DFT results

ScCuIn in P6₃/mmc, hexagonal
functional: DFT-LDA
calculated bandgap: 0.0 eV

AcZnAsO in P4/nmm, (101) surface, 3.8 Å film
functional: HSE
calculated bandgap: 2.1 eV